crystal  symmetry  system  theory  volume [Å3/atom]
HfZrO4  P-4m2  -  BLYP  11.9
trigonal Al1 Ga1 N2  No. 156  under biaxial strain of -0.8% in the (101̄0) plane  PET-MAD-S 1.6 (machine-learned potential)  10.8